Computed values

Compound  Symmetry  Case  Theory  Result
GaN  -  T = 300 K  r2SCAN  upper cut-off frequency enclosing 50% of the integrated spectral thermal conductivity κ(ω) 115 cm^-1; upper cut-off frequency enclosing 90% of the integrated spectral thermal conductivity κ(ω) 222 cm^-1
Pd2O2F3  C2/c  -  r2SCAN  centroid of the Pd-projected phonon DOS 236 cm^-1; centroid of the O-projected phonon DOS 468 cm^-1; centroid of the F-projected phonon DOS 305 cm^-1
BaMo3Te3  P63/m  -  r2SCAN+rVV10  one-dimensional rms displacement of Ba atoms at 0 K 0.042 Å; one-dimensional rms displacement of Mo atoms at 0 K 0.033 Å; one-dimensional rms displacement of Te atoms at 0 K 0.037 Å
Zn2GeTe4  I-42m, no. 121  -  r2SCAN+rVV10  one-dimensional rms displacement of Zn atoms at 0 K 0.050 Å; one-dimensional rms displacement of Ge atoms at 0 K 0.044 Å; one-dimensional rms displacement of Te atoms at 0 K 0.041 Å
Bi4GeS7  Cm, no. 8  -  r2SCAN+rVV10  ΔHf -0.38 eV per atom
PbHfS3  Pnma, no. 62  holes  r2SCAN with spin–orbit coupling  largest ratio of power factor to scattering time at room temperature 8.0 ×10¹⁰ W/(m K² s); largest ratio of power factor to scattering time at 600 K 16 ×10¹⁰ W/(m K² s); largest ratio of power factor to scattering time at 900 K 24 ×10¹⁰ W/(m K² s)
BaNi2Ge  Pmmn, no. 59  -  r2SCAN  electron-phonon coupling strength 0.22; percentage of the electron-phonon coupling constant λ from the three lowest branches 20 %; critical temperature for superconductivity 0.00 K; anisotropic superconducting transition temperature 0.00 K; γ (with electron-phonon mass enhancement) 4.8 mJ/(K² mol of formula units); N_↑(EF) + N_↓(EF) 0.42 per eV per atom
Cu2ZnSiTe2Se2  Fmm2, no. 42  -  r2SCAN  specific heat at constant volume at 298 K 0.296 J/(g K)
BaCO3  C2/c, no. 15  -  r2SCAN  specific heat at constant volume at 298 K 0.420 J/(g K)
LiSbS2  C2/c, no. 15  holes  HSE06 with spin–orbit coupling  largest ratio of power factor to scattering time at room temperature 2.5 ×10¹⁰ W/(m K² s); largest ratio of power factor to scattering time at 600 K 7.0 ×10¹⁰ W/(m K² s); largest ratio of power factor to scattering time at 900 K 17 ×10¹⁰ W/(m K² s)
Ag2TeS  Cmc2_1, no. 36  electrons  HSE06 with spin–orbit coupling  Seebeck coefficient S at T = 900 K and doping concentration 1e+18 cm⁻³ -55 μV K⁻¹; Seebeck coefficient S at T = 900 K and doping concentration 1e+19 cm⁻³ -60 μV K⁻¹; Seebeck coefficient S at T = 900 K and doping concentration 1e+20 cm⁻³ -99 μV K⁻¹; Seebeck coefficient S at T = 900 K and doping concentration 1e+21 cm⁻³ -65 μV K⁻¹
TaMnFeGe  F-43m, no. 216  -  HSE06 with spin–orbit coupling  intrinsic carrier concentration at 600 K 3.7e+14 cm⁻³; intrinsic carrier concentration at 900 K 4.1e+16 cm⁻³
Mg2GeS4  I-42m, no. 121  -  r2SCAN  maximum phonon frequency 442 cm^-1; frequency of the uppermost LO branch as q → 0 442 cm^-1; average phonon frequency 241 cm^-1; Debye characteristic temperature from the first moment of the phonon spectrum 463 K; largest gap in the phonon spectrum 0 cm^-1; zero-point energy (ZPE) 44.8 meV atom⁻¹
AgHg2GaS4  I-42m, no. 121  -  r2SCAN  one-dimensional rms displacement of Ag atoms at 298 K 0.185 Å; one-dimensional rms displacement of Hg atoms at 298 K 0.185 Å; one-dimensional rms displacement of Ga atoms at 298 K 0.112 Å; one-dimensional rms displacement of S atoms at 298 K 0.129 Å
NdGa3(BO3)4  R32  -  r2SCAN  powder SHG coefficient 1.53 pm/V; d_max for E(2ω) ∥ E(ω) 2.22 pm/V; Miller's ratio 0.115 pm/V
Ho3CuSiS7  P6_3, no. 173  -  r2SCAN  specific heat at constant volume at 298 K 0.329 J/(g K)